A Ti interstitial defect (Tiᵢ) in zinc-blende InP was studied in hybrid DFT (HSE06), where its nearest-neighbor Ti-P distance (charge state +4) equals 2.41 Å, its nearest-neighbor Ti-P distance (charge state +2) equals 2.47 Å and its nearest-neighbor Ti-In distance (charge state +1) equals 2.76 Å.